Computed values

At the WC level, a sheet of W4Te3S5 (remark: doubtful) shows a work function of 5.03 eV.
According to DFT (PBEsol), a sheet of SnTe2 (tin ditelluride) has a work function of 5.05 eV.
At the DFT (PBE) level, a sheet of ordered ReS0.5Se1.5 (remark: doubtful) shows a work function of 4.41 eV.
At the AM05 level, a sheet of HfNbSe2Te2 (remark: doubtful) shows a work function of 4.79 eV.